Crystal & Symmetry & System & Functional & Remark & Result \\
\hline
Cu$_2$CdSnSe$_2$S$_2$ & No. 42 & electrons as charge carriers & r2SCAN+SOC & The undoped crystal's own electrons and holes change the coefficient by 10 μV/K or more up to 10¹⁸ per cm³ at 600 K and up to 10¹⁹ at 900 K, and the second set's often at heavier doping and lower temperature too. Those values hang on the gap, and on giving electrons and holes the same relaxation time. r2SCAN usually makes a gap too narrow. HSE06 gives these bands a gap of 0.82 eV & highest power factor over relaxation time (with a coefficient of at least 100 microvolt per K, 600 K) 2.9 ×10¹⁰ W/(m K² s); highest power factor over relaxation time (with a coefficient of at least 100 microvolt per K, 900 K) 8.2 ×10¹⁰ W/(m K² s) \\
Na$_2$PtO$_2$ & No. 71 & electrons as charge carriers & HSE06+SOC & - & highest power factor over relaxation time (300 K) 18 ×10¹⁰ W/(m K² s); highest power factor over relaxation time (600 K) 38 ×10¹⁰ W/(m K² s); highest power factor over relaxation time (900 K) 60 ×10¹⁰ W/(m K² s) \\
Nb$_2$MoO$_8$ & No. 1 & electrons as charge carriers & r2SCAN+SOC & - & highest power factor over relaxation time (300 K) 4.0 ×10¹⁰ W/(m K² s); highest power factor over relaxation time (600 K) 14 ×10¹⁰ W/(m K² s); highest power factor over relaxation time (900 K) 28 ×10¹⁰ W/(m K² s) \\
TaSeO$_5$ & No. 1 & electrons as charge carriers & HSE06+SOC & - & highest power factor over relaxation time (300 K) 8.0 ×10¹⁰ W/(m K² s); highest power factor over relaxation time (600 K) 17 ×10¹⁰ W/(m K² s); highest power factor over relaxation time (900 K) 22 ×10¹⁰ W/(m K² s) \\
La$_3$TaO$_7$ & No. 65 & hole carriers & r2SCAN+SOC & - & highest power factor over relaxation time (300 K) 24 ×10¹⁰ W/(m K² s); highest power factor over relaxation time (600 K) 39 ×10¹⁰ W/(m K² s); highest power factor over relaxation time (900 K) 43 ×10¹⁰ W/(m K² s) \\
K$_2$AgSb & No. 63 & electrons as charge carriers & r2SCAN+SOC & - & highest power factor over relaxation time (300 K) 8.2 ×10¹⁰ W/(m K² s); highest power factor over relaxation time (600 K) 24 ×10¹⁰ W/(m K² s); highest power factor over relaxation time (900 K) 43 ×10¹⁰ W/(m K² s) \\
hexagonal HgO & - & hole carriers & r2SCAN+SOC & - & highest power factor over relaxation time (300 K) 21 ×10¹⁰ W/(m K² s); highest power factor over relaxation time (600 K) 42 ×10¹⁰ W/(m K² s); highest power factor over relaxation time (900 K) 48 ×10¹⁰ W/(m K² s) \\
MgSnSb$_2$ & No. 122 & electrons as charge carriers & r2SCAN+SOC & The undoped crystal's own electrons and holes change the coefficient by 10 μV/K or more up to 10¹⁸ per cm³ at 900 K, and the second set's often at heavier doping and lower temperature too. Those values hang on the gap, and on giving electrons and holes the same relaxation time. r2SCAN usually makes a gap too narrow. HSE06 gives these bands a gap of 0.85 eV & highest power factor over relaxation time (with a coefficient of at least 100 microvolt per K, 300 K) 11 ×10¹⁰ W/(m K² s) \\